compound	space group	case	theory	remark	result
Σ3 asymmetric [1-10] tilt GB with boundary planes (441) and (225) in CsCl-type NiAl	-	-	RPBE	not checked against measurements; a lower structure may exist	grain boundary energy 0.688 J/m²
a-Al2O3 functionalized with OH at 7.2 groups/nm²	-	F atom (bonded to Mo; accepting an H bond from O; F-Mo 1.95 Å) of intact adsorbed MoF6, coverage 0.90 per nm²	HSE06 ΔSCF on r2SCAN+rVV10 geometries	not checked against measurements; one small patch, and a learned potential made the glass; the surface is metastable, as it has a lower form; includes a rearrangement of the slab; at best metastable, as a reacted form is lower; a bond of the surface opens	core-level F 1s binding-energy shift (relative to F bonded to Mo in gaseous MoF6) -3.67 eV
reaction C6H14NO4⁺(aq) ⇌ C6H13NO4(aq) + H⁺(aq)	-	ligand, in any protonation state: bicinate	ωB97M-V/SMD//B3LYP-D4 with no outer waters and a literature proton hydration energy	this method missed its lab check; the method's mean absolute error on like measurements is 3.0 log units	pKa at 25 °C -1.1; standard Gibbs energy of reaction at 25 °C -6.1 kJ/mol
the reaction Al(CH3CH(CH2)CH3)(hfac)* → Al(hfac)* + CH3CH(CH2)CH3* on Al-terminated θ-CuAl2(001)	-	hfac: hexafluoroacetylacetonate	harmonic transition-state theory on optB88-vdW//rev-vdW-DF2	the same calculation in rev-vdW-DF2 missed its lab check on barriers	log10 of the forward rate constant in s⁻¹ (200 °C) 0.1; log10 of the forward rate constant in s⁻¹ (300 °C) 2.4; log10 of the forward rate constant in s⁻¹ (400 °C) 4.0; log10 of the backward rate constant in s⁻¹ (300 °C, per site at unit coverages) 10.5
interstitial O2 molecule in a-InZnO with In:Zn = 1:3	-	mean over sites beside voids	HISS	a learned potential made the glass; not checked against measurements, and a related check on crystals missed	effective correlation energy U 0.46 eV
zincblende gallium monophosphide	-	Co atom occupying a Ga lattice site (CoGa), charge -1, 3 unpaired electrons	hybrid DFT (HSE06)	its small supercell probably lowers the symmetry	on-site force constant of Co (softest direction) 10.0 eV/Å²; on-site force constant of Co (intermediate direction) 10.4 eV/Å²; on-site force constant of Co (stiffest direction) 10.4 eV/Å²
single Co atom on unsupported pristine trigonal-prismatic (1H) monolayer WSe2 at 4% equibiaxial tensile strain	-	-	RPBE on r2SCAN+rVV10 geometries	not checked against measurements; a trap on the path costs more to leave	barrier to pass through the sheet from where it lands 0.42 eV
LiCa2Ge3	Pnnm	r2SCAN structure, axes c < a < b	r2SCAN with spin–orbit coupling + Boltzmann transport with a constant mean free path	not checked against measurements	transverse orbital magnetoresistance Δρ/ρ (averaged over three axes, with field times mean free path at 100 T nm) 3.6 %; transverse orbital magnetoresistance Δρ/ρ (averaged over three axes, with field times mean free path at 1000 T nm) 110 %; longitudinal orbital magnetoresistance Δρ/ρ (averaged over three axes, with field times mean free path at 100 T nm) 0.50 %; longitudinal orbital magnetoresistance Δρ/ρ (averaged over three axes, with field times mean free path at 1000 T nm) 6.7 %
InGaZnO4 (indium gallium zinc oxide)	P2/m	Os atom occupying a Ga lattice site (OsGa), with its cations ordered, in its lowest form at each charge	DD-r2SCAN	not checked against measurements	relaxation volume (charge +2, Fermi level at the valence band top) 9.9 Å³; relaxation volume (charge +2, Fermi level at the conduction band bottom) 17.3 Å³
K adatom on freestanding monolayer 1T-PtS2	-	-	r2SCAN+rVV10 with spin–orbit coupling	such values missed their lab check	transition level above valence band (+1/0) 1.56 eV; transition level below conduction band (+1/0) 0.46 eV; transition level relative to the vacuum level (+1/0) -5.04 eV; transition level above valence band (0/-1) 2.38 eV; transition level below conduction band (0/-1) -0.37 eV; transition level relative to the vacuum level (0/-1) -4.21 eV
EtI adsorbed on bare monoclinic WO3(001)	-	coverage 0.92 per nm², intact	RPBE-D3//r2SCAN+rVV10	not checked against measurements	adsorption energy (negative if bound) -0.69 eV
elementary step SiHBr3* + * → SiHBr2* + Br* on NbSi2(10-12) with Si termination	-	-	optB88-vdW//rev-vdW-DF2	the same calculation in rev-vdW-DF2 missed its lab check; a lower path, on which other bonds change too, may exist; further bonds break past the saddle	activation barrier from the adsorbed reactant 0.32 eV; energy of the transition state relative to the gas-phase reactant -0.24 eV
reaction Ti(N(CH3)2)2(NH2)* → Ti(N(CH3)2)(NH2)* + N(CH3)2* on N/Ti-terminated TiN(100)	-	-	harmonic transition-state theory on optB88-vdW//rev-vdW-DF2	the same calculation in rev-vdW-DF2 missed its lab check on barriers	log10 of the forward rate constant in s⁻¹ (200 °C) -2.9; log10 of the forward rate constant in s⁻¹ (300 °C) -0.3; log10 of the forward rate constant in s⁻¹ (400 °C) 1.6; log10 of the backward rate constant in s⁻¹ (300 °C, per site at unit coverages) 6.2
gaseous tetrakis(diethylamido)hafnium (Hf(NEt2)4)	-	N atom (bonded to 2 C and Hf; one of 4 alike), isolated molecule	PBEsol ΔSCF on r2SCAN+rVV10 geometries	its lab check passed, but lacked some of these elements	core-level N 1s binding energy (from the vacuum level, calibrated to one measured line) 402.70 eV; core-level N 1s binding-energy shift (relative to N bonded to 3 H in gaseous NH3) -2.82 eV
the gas-phase dissociation AsH2(SiH3) → AsH2 + SiH3	-	-	B2GP-PLYP-D3(BJ)//ωB97X-D3(BJ)	not checked against measurements	bond dissociation energy at 0 K 2.73 eV
bare m-HfO2(-111) surface	-	surface Hf atom (bonded to 6 O, and to F of the adsorbate; 0.9 Å below the adsorbate-free surface's top heavy atom; one of 2 alike) beside intact adsorbed octafluorocyclobutane, coverage 0.76 per nm²	PBEsol ΔSCF on r2SCAN+rVV10 geometries	its lab check passed, but had no case like this; its calibration, in a metal, may not carry over; less sure for a transition metal in a compound	core-level Hf 4f7/2 binding energy (from the vacuum level of the adsorbate-free surface, calibrated to one measured line) 21.21 eV
polar orthorhombic Hf0.5Zr0.5O2 (space group Pca2_1) with 6.25% of the cations replaced by Ba and 12.5% by Ta	-	stress-free, one quasi-random Hf13Zr13Ta4Ba2O64 cell	DFT (r2SCAN)	not checked against measurements	Hill bulk modulus 167 GPa; Hill shear modulus 93 GPa
H2S adsorbed on monolayer MoS2 (freestanding)	-	coverage 0.72 per nm², intact	RPBE-D3//r2SCAN+rVV10	not checked against measurements	adsorption energy (negative if bound) -0.18 eV
monoclinic gallia	-	missing Ga atom (VGa), charge +1, spin 1, on the Ga site with 4 O at a mean 1.84 Å, about C1 symmetry, nucleus: Ga with 6 O at 1.90 to 2.12 Å, 1.97 Å from the atom with the most spin	PBEsol on HSE06 geometries	a lower, rearranged state exists; the state is in doubt	quadrupole coupling eQVzz/h of ⁶⁹Ga 16.1 MHz; net spin on the atom (in its Voronoi cell) -0.006 electrons
NH2 adsorbed on Mo(111)	-	1.2 nm² cell	rev-vdW-DF2	-	work function (0.8 per nm²) 4.00 eV; mean Bader charge per adsorbate (0.8 per nm²) -0.52 e; work function (3.3 per nm²) 3.29 eV; mean Bader charge per adsorbate (3.3 per nm²) -0.56 e; work function (5.8 per nm²) 2.71 eV; mean Bader charge per adsorbate (5.8 per nm²) -0.57 e
bare Si(100), with buckled dimers (p(2×2)) versus dried amorphous SiO2, with strained, exposed Si and 1.4 free OH per nm²	-	initial uptake of GeH4 with no inhibitor, precursor at 10 Pa	transition-state theory on rev-vdW-DF2//r2SCAN+rVV10 (no better than guessing on published processes)	this method missed its lab check on sticking probabilities; first steps on ideal surfaces, not a film's selectivity; one patch of a glass that a learned potential made; the limits are for a further step that takes 1 s or no time; the slab has a lower form; this approach missed its lab check on selectivity; uptake on bare Si may be too low	lower limit of log10 of the uptake rate on bare Si over that on dried SiO2 (400 °C) 3.4; lower limit of log10 of the uptake rate on bare Si over that on dried SiO2 (500 °C) 3.0; lower limit of log10 of the uptake rate on bare Si over that on dried SiO2 (600 °C) 1.8; upper limit of log10 of the uptake rate on bare Si over that on dried SiO2 (400 °C) 6.9; upper limit of log10 of the uptake rate on bare Si over that on dried SiO2 (500 °C) 6.9; upper limit of log10 of the uptake rate on bare Si over that on dried SiO2 (600 °C) 6.6
CoSi2 (cobalt disilicide)	Fm-3m	free-standing 0.71 nm thick (100) film, 5 atomic layers, both faces Si-terminated, with 7.1 Cl atoms/nm² adsorbed in an ordered layer on the top face	DFT (r2SCAN)	this method missed its lab check on elements' work functions	work function (mean of the top and bottom faces) 5.18 eV
bcc Mo(110) / 9 atomic planes of O-terminated monoclinic MoO2(010) / hcp Ru(0001) junction	-	listed from the bottom up, matched at 23:6:27 surface cells, strained by up to 4%, each crystal's close-packed rows turned from the last one's by 5° then 24°	DFT (r2SCAN)	an idealized interface; a layer is distorted or partly rebuilt; a lower structure may exist	net Bader charge per area of the lower Mo 4.6 e/nm²; net Bader charge per area of the MoO2 -6.2 e/nm²; net Bader charge per area of the upper Ru 1.6 e/nm²
monoclinic (P21/c) ZrO2 with Zn on 3.12% of the cation sites and Mo on 3.12% of the cation sites	-	stress-free, one quasi-random Zr30ZnMoO64 cell	DFT (r2SCAN)	-	mean static permittivity (at fixed strain) 21.1; lowest principal static permittivity (at fixed strain) 17.3; middle principal static permittivity (at fixed strain) 22.1; highest principal static permittivity (at fixed strain) 23.9